Simulation summary

r²SCAN+D4 gives trigonal CdGe$_5$Te$_6$ (P3m1, trigonal) a volume of 28 Å³ per atom. DFT (r2SCAN) predicts that tetragonal ZrTeF$_2$ (P4/nmm, tetragonal) has a volume of 18 Å³ per atom.